DFT results

Ba2Cd2As2O in No. 139 by PBEsol => density of states N(E) averaged over approximately E_F ± 0.2 eV 0.147 states/eV per atom, Voigt–Reuss–Hill shear modulus 23.35 GPa, VRH Young's modulus 60.08 GPa, elastic modulus C11 90.39 GPa, elastic modulus C12 50.15 GPa, elastic modulus C13 18.86 GPa
CrP in I41md by HSEsol => calculated E_g 0.00 eV